Simulation summary

Within r²SCAN+rVV10, monoclinic K2InGaSn4 [#9] is found to have a magnetic moment of 0.00 μB/atom.